First-principles data

Formula	Symmetry	Case	Functional	Remark	Surface energy γ [J/m^2]
(10-10)-oriented YLiSi surface	P-62m	thickness t = 6.0 Å	optB88-vdW	-	1.5
CrCoCu	Imm2	(100) surface, 6.2 Å film	optB88-vdW	doubtful: it includes the strain energy of another functional's geometry	2.9
(100)-oriented YCu2Ge2 surface	I4/mmm	thickness t = 8.0 Å	DFT (LDA)	doubtful: it includes the strain energy of another functional's geometry	1.7
(11-20)-oriented CoRhAl surface	P3m1	thickness t = 6.7 Å	AM05	-	2.4
(11-20)-oriented GaAlN2 surface	P3m1	thickness t = 9.5 Å	DFT (LDA)	doubtful: it includes the strain energy of another functional's geometry	2.2
(100)-oriented Ni4As3Bi surface	Imm2	thickness t = 9.2 Å	PET-OMat-S (machine-learned potential)	-	0.8
(110)-oriented HfTiN2 surface	P4/mmm	thickness t = 6.6 Å	DFT-PBEsol	doubtful: it includes the strain energy of another functional's geometry	1.7
(11-20)-oriented Li2NbBiO6 surface	R-3	thickness t = 5.2 Å	MACE-MPA-0+D3(BJ) (machine-learned potential)	-	1.0
(101)-oriented PtGe4 surface	P4/nbm	thickness t = 7.6 Å	rev-vdW-DF2	-	0.7
GaAlAs2	P3m1	(11-20) surface, 12.0 Å film	DFT-PBEsol	-	0.7
(11-20)-oriented Pb5S4Se surface	R-3m	thickness t = 6.3 Å	DFT-PBEsol	-	0.6
(110)-oriented Sc2Ta2GaAs surface	F222	thickness t = 6.8 Å	DFT-r2SCAN	-	2.0